First-principles data

With r2SCAN+rVV10, we obtain for a shorted capacitor of polar (Pca21) Hf0.5Zr0.5O2 (001) between RuAl(110) electrodes (8 cation planes thick, ordered alloy, CsCl-type RuAl strained to fit the film, abrupt single-domain model, polarization counted from cubic fluorite, with 1/2 N added for each outermost cation at its top interface, polarized toward the top interface) (remark: not checked against measurements; includes any change in the interface's reconstruction) an energy change from the stoichiometric interface (relative to N2 at 0 K, uncorrected) of -1.42 eV per N added.